Calculations on TiV4Fe in C2/m with r2SCAN meta-GGA yield a mean Ti Bader volume of 10.8 Å^3, a mean V Bader volume of 13.5 Å^3 and a mean Fe Bader volume of 16.9 Å^3. Calculations on orthorhombic Mg8Zn2Ga3 in Cmmm, No. 65 with r2SCAN meta-GGA yield a mean Mg Bader volume of 8.4 Å^3, a mean Zn Bader volume of 44.1 Å^3 and a mean Ga Bader volume of 39.0 Å^3. With r2SCAN meta-GGA, we obtain for Sc3ZrSn2C2 in P3m1 a mean Sc Bader volume of 10.9 Å^3, a mean Zr Bader volume of 14.1 Å^3, a mean Sn Bader volume of 31.9 Å^3 and a mean C Bader volume of 17.4 Å^3. With r²SCAN+rVV10, we obtain for C17H15NO5 in P-1 a mean C Bader volume of 9.7 Å^3, a mean H Bader volume of 6.1 Å^3, a mean O Bader volume of 15.6 Å^3 and a mean N Bader volume of 6.9 Å^3. Calculations on Cs2SnSe3 in C2/m with r²SCAN+rVV10 yield a mean Cs Bader volume of 40.7 Å^3, a mean Sn Bader volume of 21.6 Å^3 and a mean Se Bader volume of 44.0 Å^3. Calculations on cubic VMnAl2 in F-43m, No. 216 with r2SCAN meta-GGA yield a mean V Bader volume of 13.1 Å^3, a mean Mn Bader volume of 16.2 Å^3 and a mean Al Bader volume of 13.1 Å^3. With r²SCAN+rVV10, we obtain for monoclinic K2YAcSe4 in P2/m, No. 10 a mean K Bader volume of 21.8 Å^3, a mean Y Bader volume of 15.9 Å^3, a mean Ac Bader volume of 25.4 Å^3 and a mean Se Bader volume of 41.4 Å^3. Calculations on Ba2AgBiO6 in Fm-3m with r2SCAN meta-GGA yield a mean Ag Bader volume of 11.9 Å^3, a mean Ba Bader volume of 22.8 Å^3, a mean Bi Bader volume of 12.3 Å^3 and a mean O Bader volume of 13.3 Å^3. Calculations on orthorhombic K2PdBi2 in Cmcm, No. 63 with r²SCAN+rVV10 yield a mean K Bader volume of 23.5 Å^3, a mean Pd Bader volume of 24.9 Å^3 and a mean Bi Bader volume of 47.4 Å^3. Calculations on Mg5In5Sn2 in C2/m with r2SCAN meta-GGA yield a mean Mg Bader volume of 8.5 Å^3, a mean In Bader volume of 32.4 Å^3 and a mean Sn Bader volume of 39.8 Å^3. Calculations on Ca3Pd2Zn in Pnma with r2SCAN meta-GGA yield a mean Ca Bader volume of 15.9 Å^3, a mean Pd Bader volume of 38.5 Å^3 and a mean Zn Bader volume of 22.1 Å^3. With r2SCAN meta-GGA, we obtain for tetragonal CaAu6Si2 in P4/mmm, No. 123 a mean Ca Bader volume of 13.3 Å^3, a mean Au Bader volume of 20.5 Å^3 and a mean Si Bader volume of 14.4 Å^3.